First-principles data

ferroelectric LiTaO<sub>3</sub> (R3c), Bi<sub>Li</sub> defect
functional: r2SCAN meta-GGA
nearest-neighbour Bi–O distance, charge state +4: 2.07 Å
off-center distance of the Bi dopant, charge state +4: 0.01 Å
nearest-neighbour Bi–O distance, charge state +2: 2.24 Å
off-center distance of the Bi dopant, charge state +2: 0.31 Å

HfSiO<sub>4</sub> (I4<sub>1</sub>/amd), Bi<sub>Si</sub> defect
functional: DD-RSH-CAM
nearest-neighbour Bi–O distance, charge state +1: 1.90 Å
off-center distance of the Bi dopant, charge state +1: 0.02 Å
nearest-neighbour Bi–O distance, charge state 0: 1.99 Å
off-center distance of the Bi dopant, charge state 0: 0.43 Å
nearest-neighbour Bi–O distance, charge state -1: 2.06 Å
off-center distance of the Bi dopant, charge state -1: 0.56 Å